HSE06 run on Nb2AlN [R-3m] (remark: without LO-TO splitting) finished: highest optical phonon frequency at Γ = 599 1/cm